Calculated properties

rVV10 predicts that ordered Zr0.25Ti0.75Te2 (R-3m, No. 166) (remark: doubtful) has a near-Fermi-level density of states (DOS, window half-width ≈ 0.4 eV) of 0.516 states/eV per atom.
r2SCAN predicts that In5AlAs6 (Pm, No. 6) has a hole effective mass (harmonic mean over directions) of 0.082 m0.
HSE06 gives ordered Mg0.25Hg0.25Zn0.5Te (R3m, No. 160) a calculated bandgap energy of 1.3 eV.
HSE06+D3(BJ) gives ZrSe3 (P21/m) (+1% biaxial strain in the (001) plane) a calculated bandgap energy of 1.2 eV. Measurements on unstrained ZrSe3 (ZrSe3 type, P21/m) find an optical gap of 1.25 eV.
MACE-MPA-0 (machine-learned potential) gives Ta4RhIn (I422, No. 97) a cell volume per atom of 18 Å³/atom.
PET-OMat-S (machine-learned potential) gives Pb3STe2 (Immm, No. 71) a cell volume per atom of 33 Å³/atom.
HSE12 predicts that AuNi2InSn4 (P-3m1, No. 164) has a cell volume per atom of 20 Å³/atom.
PET-MAD-S 1.6 (machine-learned potential) predicts that CdHfN2 (I41/amd, No. 141) has a Hill shear modulus of 93.90 GPa, a Hill Young's modulus E_H of 241.0 GPa, a stiffness matrix element C11 of 370.1 GPa, a stiffness matrix element C12 of 177.2 GPa, a stiffness matrix element C13 of 128.4 GPa and a stiffness matrix element C33 of 188.8 GPa.
PBEsol+DMFT gives TiCoSi (Pnma, No. 62) a highest long-lived on-site d-electron moment in the paramagnetic (PM) phase of 0.149 μ_B, a maximum equal-time d-shell moment of 1.615 μ_B and a quasiparticle mass enhancement 1/Z of 1.252.
MACE-MPA-0+D3(BJ) (machine-learned potential) gives LiTaSe3 (Pnma) (remark: doubtful: it relaxed to a cell whose proportions differ from the given one's by over 8%) a cell volume per atom of 20 Å³/atom.
PBEsol predicts that CuCr2S4 (I41/amd, No. 141) (biaxially strained by +1% in the (001) plane) has a near-Fermi-level density of states (DOS, window half-width ≈ 0.4 eV) of 0.437 states/eV per atom, a spin polarisation in the vicinity of the Fermi level of 80.32 %, a highest spin moment of any atom of 2.639 μ_B, an energy relative to the unstrained structure of 1.401 meV per atom and an average in-plane stress (σ_xx + σ_yy)/2 (tensile > 0) of 1.510 GPa.
r²SCAN+D3(BJ) predicts that Sn2TeSe6 (P-31m) has a unit-cell parameter a of 6.690 Å, a unit-cell parameter c of 6.248 Å, a ρ of 5.751 g/cm3 and an average nearest-neighbor distance of 2.728 Å.
CHGNet 0.3.0 (machine-learned potential) predicts that Al4Se4TeS (Pmm2) (-3% biaxial strain in the (100) plane) has a cell volume per atom of 27 Å³/atom.
AM05 gives Ni2AuZn (I4/mmm, No. 139) a mean magnitude of the group velocity on the Fermi surface of 2.901 10⁵ m/s.
PET-OMat-S (machine-learned potential) predicts that Al3NP2 (P3m1, No. 156) has a cell volume per atom of 17 Å³/atom.
PBEsol+U gives Ba2ReNiO6 (Fm-3m, No. 225) a cell volume per atom of 13 Å³/atom.